Computed values

HSE03 predicts that ordered Sn0.5Ge0.5Te(010) (Cm) (6.4 Å film) has a calculated band gap E_g of 0.5 eV.

As measured, bulk Bi2Te2Se (R-3m) has a band gap of 0.3 eV. LDA (VWN) gives a free-standing 2D crystal of Bi2Te2Se (R3m) (2 layers) a calculated band gap E_g of 0.5 eV.

As measured, bulk SiC (3C, F-43m) has a band gap of 2.36 eV (approximate). r²SCAN predicts that β-SiC(110) (20.1 Å film, hydrogen-capped) has a calculated band gap E_g of 1.9 eV.

r2SCAN+D3(BJ) gives ordered Cd0.5Zn0.5Cl2 (C2/m) a calculated band gap E_g of 4.3 eV.

WC gives Li3Ga2AlS5O (Cm) a calculated band gap E_g of 1.5 eV.

r2SCAN+D3(BJ) gives K2GeF6 (P-3m1) a calculated band gap E_g of 7.0 eV.

PBE0 predicts that SnTiSrBaO6 (Pmmm) has a calculated band gap E_g of 4.6 eV.

HSE06@PBE predicts that SnRb2BrCl5 (I4mm) has a calculated band gap E_g of 3.3 eV.

PBEsol predicts that pyrite-type HAlO2(001) (7.1 Å film) has a calculated band gap E_g of 4.1 eV.

GW (G₀W₀@PBEsol) predicts that ordered BeSe0.75S0.25 (P-43m) has a calculated band gap E_g of 3.6 eV.

r²SCAN predicts that GaMoAs(100) (I4mm) (8.2 Å film) has a calculated band gap E_g of 0.0 eV.

PBE0@PBE predicts that Ta2LiNaO6 (R3) has a calculated band gap E_g of 5.9 eV.